With rev-vdW-DF2, we obtain for CH2OH adsorbed on Pt(111) a nearest-neighbour C_ads–Pt_surf distance of 2.09 angstrom, a r(C–H) within the adsorbate of 1.10 angstrom, a r(C–O) within the adsorbate of 1.38 angstrom and a r(O–H) within the adsorbate of 0.98 angstrom.